Crystal & Space group & System & Method & Remark & Smallest-magnitude principal value of the ¹⁷O hyperfine tensor [MHz] & Intermediate-magnitude principal value of the ¹⁷O hyperfine tensor [MHz] & Oxygen-17 hyperfine interaction tensor eigenvalue farthest from zero [MHz] & A_iso^core(¹⁷O) [MHz] \\
\hline
quartz (silica) & P3221 & (Ga_Si–H_i) defect complex, charge -1, spin 1/2, about C1 symmetry, nucleus: O with 1 Si at 1.58 Å and 1 Ga at 1.84 Å, 1.84 Å from the atom with the most spin & HSE06 & this charge is never the stable one & -49.4 & -50.1 & -89.0 & 9.71 \\